A defect pair of F substituting for C and vanadium substituting for Si in 4H-carborundum [#186] (4H polytype, charge -1, spin 3/2, on the hexagonal site of Si and the quasi-cubic site of C, about Cs symmetry, nucleus: Si with 3 C at 1.86 to 1.93 Å, 2.77 Å from the atom with the most spin, mean of 2 alike) was studied in r2SCAN on HSE06 geometries, where its spin-up minus spin-down electron count in the atom's Voronoi cell equals 0.139 electrons. P substituting for Be (P(Be)) in bromellite (beryllium monoxide) (charge +1) was studied in hybrid DFT (HSE06) (remark: from a small supercell, whose images affect the defect strongly), where its P-O bond length (3 nearest O atoms) equals 1.65 Å, its P–O bond-stretching force constant (3 nearest O neighbours) equals 17.5 eV/Å², its P–O distance (4th nearest O atom) equals 2.29 Å and its P–O stretching force constant for the 4th nearest O atom equals 1.6 eV/Å². the reaction Ir(CH2CHCH2)3(g) + 3 HCHO(g) → Ir(s) + 3 CH2CCH2(g) + 3 CO(g) + 9/2 H2(g) was studied in rev-vdW-DF2 (remark: this method missed its lab check, putting depositions too far uphill), where its ΔEel for the reaction equals 4.60 eV, its reaction Gibbs energy at 200 °C with all gaseous species at partial pressures of 1 bar equals -0.91 eV, its reaction Gibbs energy at 300 °C with all gaseous species at partial pressures of 1 bar equals -1.84 eV and its reaction Gibbs energy at 400 °C with all gaseous species at partial pressures of 1 bar equals -2.78 eV. Within PBEsol ΔSCF on r2SCAN+rVV10 geometries, a Si atom (in Cl3Si; bonded to 3 Cl, and to O of the surface) of the adsorbed product of the step SiCl4 → SiCl3* + Cl* on pristine monoclinic HfO2(-111) (coverage 0.76 per nm²) (remark: not checked against measurements; the product may have lower forms) is found to have a ΔEB(Si 2p3/2) relative to Si bound to 4 Cl in SiCl4(g) of -1.41 eV.